Calculated properties

* CaPtO3 (space group Cmcm), start: r²SCAN: G₀W₀@r2SCAN minimum direct gap from r²SCAN-based G₀W₀ 3.19 eV, energy difference between the lowest direct and fundamental quasiparticle gaps (G₀W₀, r²SCAN starting point) 0.15 eV
* MnCoSr2Si2O10 (space group P21, No. 4): r2SCAN bulk elastic modulus 97 GPa
* CuSr4LiSe2F6 (space group P-4m2, No. 115): r2SCAN V/N 17 A^3/atom
* CaRb2O2 (space group I-42d, No. 122): r2SCAN enthalpy of formation -1.8 eV atom⁻¹
* Sr3Ca2As3 (space group P63/mcm), (10-10) surface: r2SCAN+rVV10 specific surface energy 0.8 J/m^2
* GeTa2O6 (space group Cc, No. 9): r2SCAN+rVV10 bulk elastic modulus 136 GPa
* Al8Cu9Rh (space group P2/c, No. 13): r2SCAN enthalpy of formation -0.3 eV atom⁻¹
* SnGe3Se8O24 (space group R-3, No. 148): r2SCAN+rVV10 enthalpy of formation -1.2 eV atom⁻¹
* MnPbF8 (space group C2/m, No. 12): HSE06 calculated band-gap energy 4.1 eV
* HfMgCu2Te4 (space group P-42m, No. 111): r2SCAN+rVV10 bulk elastic modulus 29 GPa
* In5AgSe4S4 (space group F-43m, No. 216): r2SCAN+rVV10 enthalpy of formation -0.6 eV atom⁻¹
* NaSbTe2 (space group P-3m1, No. 164), (11-21) surface plane: r2SCAN+rVV10 specific surface energy 0.4 J/m^2